formula	space group	system	functional	result
GaCo<sub>4</sub>Fe	C2/m	-	r2SCAN meta-GGA	density 8.71 g/cc; formation energy with respect to competing phases 55 meV per atom; cohesive energy 4.52 eV atom⁻¹; DOS at E<sub>F</sub> 0.68 per eV per atom
HgSn8Se8	P213	no spin	r2SCAN+rVV10	density 5.98 g/cc; cohesive energy 3.32 eV atom⁻¹